Calculated properties

tetragonal ZrPd6Zn in #123, (201)-oriented surface, slab: large
functional: BEEF-vdW, on RPBE's structures
BEEF-vdW adsorption energy of CO: -1.71 eV

rocksalt zirconium nitride in #225, (100)-oriented surface, slab: large
functional: BEEF-vdW, on RPBE's structures
BEEF-vdW adsorption energy of CO: -0.83 eV

orthorhombic ordered Zr0.5Ti0.5Ni in #38, (001)-oriented surface, slab: large
functional: BEEF-vdW, on RPBE's structures
BEEF-vdW adsorption energy of CO: -1.94 eV

HfZr4N in C2/c, (20-1) surface, slab: large
functional: BEEF-vdW, on RPBE's structures
BEEF-vdW adsorption energy of CO: -3.09 eV

orthorhombic Ti5Si4 in #62, (010)-oriented surface
functional: BEEF-vdW, on RPBE's structures
BEEF-vdW adsorption energy of CO: -1.54 eV

tetragonal Ti2Ta3Mo4 in #139, (001)-oriented surface, slab: large
functional: BEEF-vdW, on RPBE's structures
BEEF-vdW adsorption energy of CO: -2.92 eV

monoclinic Ta2Nb2C3 in #12, (31-1)-oriented surface
functional: BEEF-vdW, on RPBE's structures
BEEF-vdW adsorption energy of CO: -2.00 eV

trigonal ZrTa2C3 in #164, (01-12)-oriented surface, slab: large
functional: BEEF-vdW, on RPBE's structures
BEEF-vdW adsorption energy of CO: -0.76 eV

hexagonal V2PtC in #194, (0001)-oriented surface
functional: BEEF-vdW, on RPBE's structures
BEEF-vdW adsorption energy of CO: -2.37 eV

hexagonal Ni2SbTe in #187, (10-10)-oriented surface
functional: BEEF-vdW, on RPBE's structures
BEEF-vdW adsorption energy of CO: -1.07 eV

cubic ScNi2Ga in #225, (110)-oriented surface
functional: BEEF-vdW, on RPBE's structures
BEEF-vdW adsorption energy of CO: -1.68 eV